Calculated properties

AM05 predicts that tetragonal ordered BiSb2O4Br0.5Cl0.5 in I4/mmm (constrained to the In2Sb4O8BrCl lattice) has a calculated energy gap of 0.84 eV.
LDA gives monoclinic CCl3F3Si in C2/m a calculated energy gap of 6.02 eV.
vdW-DF-cx gives hexagonal LuHI2 in P63/mmc ([11-20] axis strained by +1.6%, remaining dimensions unchanged) a calculated energy gap of 2.83 eV.
BEEF-vdW gives trigonal Sc6Sn2C in P-3m1 (constrained to the Sc6Sn2O lattice) a calculated energy gap of 0.00 eV.
r2SCAN0 gives trigonal ordered Cd0.75Hg0.25Se0.25Te0.75 in P3m1 a calculated energy gap of 1.65 eV.
HSE06 gives triclinic Cs2SnO2 in P-1 (constrained to the Cs2PbO2 lattice) a calculated energy gap of 2.30 eV.
HSE06 predicts that Na2MnTeO6 in R3 (spins alternating (10-10) planes) has a calculated energy gap of 4.17 eV.
mBJ gives Zr2Hf2S7Se in Cm (at 8 GPa) a calculated energy gap of 0.58 eV.